Q: What does r2SCAN+U give for Cr4K8Li3O16 in P1?
A: The intraband plasma frequency is 0.15 eV, the RMS Fermi velocity is 0.24 ×10⁵ m/s, the figure of merit ρ0λ is 546 ×10⁻¹⁶ Ω m², the lowest Drude plasma frequency is 0.05 eV, the highest plasma frequency ωp in any direction is 0.23 eV and the resistivity scaling figure of merit ρλ for the best axis is 247 ×10⁻¹⁶ Ω m².

Q: What does r2SCAN give for AlBaPt2Sn in P2_1/m?
A: The intraband plasma frequency is 3.90 eV, the RMS Fermi velocity is 4.64 ×10⁵ m/s, the figure of merit ρ0λ is 16.0 ×10⁻¹⁶ Ω m², the lowest Drude plasma frequency is 3.20 eV, the highest plasma frequency ωp in any direction is 4.59 eV and the resistivity scaling figure of merit ρλ for the best axis is 11.4 ×10⁻¹⁶ Ω m².